[r2SCAN] Y3CSb (Cmcm, No. 63): rigidity modulus = 51.4 GPa, modulus of elasticity = 127 GPa, Poisson's ratio = 0.24, density = 5.62 g/cm³, modulus of hydrostatic compression = 78.3 GPa, universal anisotropic index = 0.40